DFT results

Formula	Space group	Case	Functional	Remark	Result	expt.
W3Mo2(0 1 0)	Fmmm, #69	4.5 Å slab	PBEsol	-	work function φ 4.6 eV	-
RuPb2	P42/mnm, #136	-	PET-OMAD-S (machine-learned potential)	-	heat of formation 0.3 eV/atom	-
Ca4Te3Se	Pm-3m, #221	-	PBE+D3	-	calculated maximum bandgap in the neighbourhood of the Fermi energy 1.552 eV; calculated energy gap between occupied and unoccupied states 1.552 eV	-
Cu2AlGaO4	P-3m1, #164	neutral antisite Ga on the Al sublattice, 32-atom host supercell, chemical potentials taken from the elemental phases	PBE	-	E_form 3.0 eV	-
ThAgPO(1 0 0)	P4/nmm, #129	4.0 Å slab	r2SCAN	-	electron affinity χ 3.6 eV	-
RbNa3Mg4F12	Im-3m, #229	-	SevenNet-0 (machine-learned potential)	-	heat of formation -3.2 eV/atom	-
InGa2AlSb4	Cm, #8	-	LDA	-	heat of formation -0.1 eV/atom	-
AgInS2	P3m1, #156	-	LDA	-	calculated E_gap 0.0 eV	AgInS2 (tetragonal chalcopyrite, I-42d): band gap 1.87 eV
LiC12	P6/mmm, #191	two-dimensional structure, 2L	r2SCAN	-	work function φ 3.3 eV	-
AgGaSbCl(11-20)	R3m, #160	4.4 Å slab	PBE+rVV10L	-	electron affinity χ 3.5 eV	-
TaNbC2	R-3m, #166	-	PBEsol	-	density of states within about 0.4 eV of the Fermi energy 0.328 states/eV per atom	-
Sc3InN4	Cmmm, #65	-	HSEsol	-	calculated maximum bandgap in the neighbourhood of the Fermi energy 1.785 eV; calculated energy gap between occupied and unoccupied states 1.785 eV	-
MgHgZn2O4(11-20)	P3m1, #156	5.0 Å slab	r2SCAN	doubtful: it includes the strain energy of another functional's geometry	surface formation energy 0.9 J/m^2	-
TiSi	Cmmm	(100) surface, 9.1 Å film	PBE	-	density of states within about 0.2 eV of the Fermi energy 0.813 states/eV per atom	-
InGaAl2N4	Cm, #8	Mg substituting for Al (site 1 of 2), 12.5% Mg doping	PBE	doubtful	cell spin magnetic moment 0.404 Bohr magnetons; maximum site-projected spin moment 0.125 Bohr magnetons	-
HfPtSi	Pnma, #62	-	PET-OMAD-S (machine-learned potential)	-	heat of formation -1.2 eV/atom	-